DFT results

LDA predicts that S$_\text{Ge}^{×}$ (site 3 of 5) in monoclinic SnGe$_5$SSe$_5$ (Pm) (24-atom cell, from the pure elements) (remark: doubtful: it includes the strain energy of another functional's geometry) has a defect formation energy of 1.33 eV.
HSE06 predicts that trigonal IrCo$_4$Ni$_3$ (P3m1) (remark: doubtful: the cells may be in different spin or electronic states, so their differences needn't come from the stated change) has an electronic DOS in a window of about ±0.2 eV centered on the Fermi energy of 0.353 states/eV per atom, a spin polarization near E$_F$ of -27.15 % and a maximum local spin moment of 2.137 μ_B.
PBEsol+DMFT predicts that the cubic MoMnFeAl (1 1 0) surface (F$\bar{4}$3m) (6.1 Å film) has a maximum PM-phase persistent d-shell moment of 2.661 μ_B and a largest instantaneous d-shell moment m$_{inst}$ of 3.065 μ_B.
TM predicts that C$_\text{i}^{×}$ in rhombohedral Pd$_3$NiSb$_8$ (R$\bar{3}$) (24-atom cell) has an electronic DOS in a window of about ±0.4 eV centered on the Fermi energy of 0.395 states/eV per atom.
rMS-RPBEl predicts that monoclinic In$_2$GaSb$_3$ (C2/m) has an electronic DOS in a window of about ±0.4 eV centered on the Fermi energy of 0.597 states/eV per atom.
r2SCAN+SOC predicts that the tetragonal SrIr$_2$In$_2$ (1 0 0) surface (I4/mmm) (9.0 Å film) (remark: doubtful: it includes the strain energy of another functional's geometry) has a surface energy per unit area of 1.08 J m-2.
MS-B86bl gives Ba substituting for Ca in Ca2PtNi3 (R-3m) (1 in 8) an electronic DOS in a window of about ±0.4 eV centered on the Fermi energy of 0.761 states/eV per atom.
PBEsol gives Hf$_\text{Ca}$ (14-fold site) in monoclinic SrCa$_8$Mg$_4$ (C2/m) (1 in 16) a substitutional energy of 2.07 eV.